the Bethe-Salpeter equation for an X-ray absorption spectrum (on r2SCAN's bands) run on thionyl fluoride in Cm finished: BSE absorption cross-section at the first S K-edge peak = 0.72 Mb
DFT (r2SCAN) run on Cu3Al intermetallic in C2/m finished: line resistivity at 8 nm linewidth and 300 K (square cross-section, r2SCAN with any spin-orbit coupling correction) = 15.2 uOhm cm, Drude relaxation time at 300 K (r2SCAN, with any spin-orbit correction) = 16.5 fs, phonon-limited resistivity at 77 K from the Ziman formula (r2SCAN, including any spin-orbit correction) = 0.71 uOhm cm, Drude plasma frequency from r2SCAN, SOC-corrected where applicable = 7.68 eV, relative increase in electron-phonon resistivity with temperature at 300 K in r²SCAN (spin-orbit correction included, if any) = 0.372 % per K, maximum-to-minimum directional resistivity ratio from r2SCAN with any spin-orbit coupling correction = 1.34
r2SCAN with the gap of HSE06, with independent particles run on MgGa2N2 (magnesium gallium nitride) in R-3m, gap: HSE06, wavelength: 225, period: 100, width: 30, height: 150 finished: film RI at 225 nm = 3.07, film extinction coefficient at 225 nm = 1.03
DFT (PBEsol) run on Au17Al12 in I-43m finished: E_form = -0.19 eV per atom
r2SCAN+rVV10 run on SnIn2Cd2Hg2Cu2S9 in P1 finished: crystallographic density Dx = 5.46 g/cm³, energy above the convex hull of competing phases = 52 meV/atom, cohesive energy = 3.25 eV per atom
hybrid DFT (HSE06) run on InCdPS in R3m finished: computed lowest direct bandgap = 1.53 eV, computed Eg (with SOC) = 1.48 eV, crystallographic density Dx = 4.70 g/cm³, energy above the convex hull of competing phases = 14 meV/atom
DFT (r2SCAN) run on Ni6Mg4Ge2AsO16 in R3m (remark: the magnetic order is undecided) finished: net spin moment = 0.00 μB per atom
DD-RSH-CAM with spin-orbit coupling run on AlBe2MgAgTe5 in C2 finished: computed DD-RSH-CAM minimum direct gap minus fundamental gap = 0.07 eV
r2SCAN+U run on molybdenum(VI) oxide in P2/c finished: bulk modulus B0 = 35 GPa
DFT (r2SCAN) run on NaAuSn2Cl6 in Pa-3, (111) surface (remark: perhaps lowered by a distortion) finished: surface energy γ = 0.18 J m⁻²
r2SCAN+rVV10 run on KInTe2 in P3m1 finished: net spin moment = 0.00 μB per atom
r2SCAN+rVV10 run on CaSn4Te5 (calcium tin telluride) in I4/m, temperature: 300 finished: κL along c at 300 K (r2SCAN-BTE) = 1.78 W/(m·K)
DFT (r2SCAN) run on Cu3TiTa3O11 (copper titanium tantalum oxide) in C2, temperature: 300 finished: lattice contribution to the thermal conductivity at 300 K (directional average, single isotope per element, r2SCAN + BTE) = 1.79 W/(m·K), four-phonon scattering rate of heat-carrying phonons normalized to their total rate at 300 K (Boltzmann equation, r2SCAN functional) = 17.9 %, phonon mean free path at 50% cumulative lattice thermal conductivity at 300 K (BTE, r2SCAN) = 7.4 nm
HSE06 with spin-orbit coupling where it matters, averaged at 300 K run on infinite-layer SrCuO2 in P4/mmm (remark: without spin-orbit coupling) finished: direction-averaged hole mass from HSE06 = 0.66 m_e
perturbation theory (r2SCAN) run on CdBr (cadmium bromide) in P6_3/mmc, temperature: 600, bands: hse06, carriers: holes, doping: 19 finished: electronic dielectric constant supplied to AMSET = 4.7
DFT (r2SCAN) run on B2O3 in P3121 finished: crystallographic density Dx = 1.10 g/cm³, cohesive energy = 6.68 eV per atom; vs expt.: B2O3 (amorphous, vitreous): density = 1.81 g/cm³; B2O3 (phase not stated): cohesive energy = 3145.7 kJ/mol (298 K, enthalpy of atomisation at 298.15 K)
Meep, on r2SCAN with the gap of HSE06 run on HfGeBr4Cl2 in Cm finished: wire-grid polarisation extinction ratio for 193 nm light = 24.8 dB, wire-grid transmission for the passed polarisation at 193 nm = 29 %
isotropic Eliashberg theory in r2SCAN run on Zr2MoTc3 in P63/mmc, spin-orbit: if heavy finished: isotropic Migdal–Eliashberg critical temperature = 18.9 K
r2SCAN+rVV10 run on Hf2BBi in P6_3/mmc finished: E_form = -0.59 eV per atom
phonons alone in r2SCAN, at 300 K run on SmAgBi2 in P4/nmm finished: electron λ_mfp (300 K, r2SCAN) = 10.0 nm
isotropic Eliashberg theory in r2SCAN run on Y2BC in C2/m, spin-orbit: if heavy finished: isotropic Migdal–Eliashberg critical temperature = 0.0 K
r2SCAN, Reuss's bound at 300 K run on B-tantala in C2/c finished: Reuss bulk modulus KR at 300 K (r2SCAN) = 127.5 GPa
r2SCAN with independent particles and HSE06's gap run on CdCuK2SiAs3 in Pm finished: polarization-dependent absorption edge shift = 1.52 eV, independent-particle electronic dielectric constant = 8.56, theoretical maximum solar cell efficiency for a film 500 nm thick = 18.7 %, abs. coeff. (589 nm) = 24.43 per μm
Boltzmann equation in r2SCAN run on CsZnGaTe3 (cesium zinc gallium telluride) in C2/c, temperature: 300 finished: Tr(κL)/3 at 300 K from DFT (r2SCAN) and the Boltzmann transport equation = 0.58 W/(m·K), smallest principal value of the lattice thermal conductivity tensor at 300 K from the Boltzmann transport equation with r²SCAN = 0.25 W/(m·K), anisotropy factor κ_lat(max)/κ_lat(min) at T = 300 K from the BTE with the r2SCAN meta-GGA = 2.99, mean phonon Γ/ω (r2SCAN, 300 K) = 2.9 %, proportion of the phonon thermal conductivity due to interband tunnelling at 300 K in r2SCAN = 26 %